Calculated properties

Q: What does r2SCAN meta-GGA give for hexagonal SrLaPt$_{2}$Sb$_{2}$ [P6$_{3}$/mmc]?
A: The density is 9.00 g/cm³, the energy above competing phases is 9 meV/atom, the cohesive energy is 4.91 eV/atom and the states at Fermi level is 0.41 per eV per atom.